Simulation summary

When Ni5In2 in Cccm (+3% biaxial strain in the (001) plane) is calculated with HSE06, the density of states within about 0.4 eV of the Fermi energy is 0.506 states/eV per atom, the ΔE vs. the undeformed cell is 18.08 meV/atom and the average in-plane stress (tensile positive) is 6.879 GPa. When FeRh3Al2 in P4/mmm, no. 123 is calculated with PET-OMat-S (machine-learned potential), the bulk modulus K is 186 GPa. We ran PBEsol on Ba2YAgO4 in P4/mmm, no. 123 and found that its harmonic mean of the directional hole effective masses is 0.811 m_0. When Ca2Ag2GaSn3 in Cm (at 0.5 GPa) is calculated with r2SCAN, the density of states within about 0.2 eV of the Fermi energy is 0.373 states/eV per atom. When Hf6Zn4InPb in I4/mmm, no. 139 (+3% biaxial strain in (001), no Poisson relaxation) is calculated with r2SCAN (remark: doubtful), the ΔE vs. the undeformed cell is 24.49 meV/atom. When SrLa2Te2F4 in I4/mmm, no. 139 is calculated with PBEsol (remark: without LO-TO splitting), the highest optical phonon frequency at Γ is 356 1/cm. When MgB4 in Pnma, no. 62 (+3.6% biaxial strain parallel to (001)) is calculated with PBEsol+D3(BJ), the calculated minimum direct band gap is 0.403 eV. We ran rev-vdW-DF2 on WTa2S4Se2 in P3m1, no. 156 and found that its density of states within about 0.2 eV of the Fermi energy is 0.595 states/eV per atom.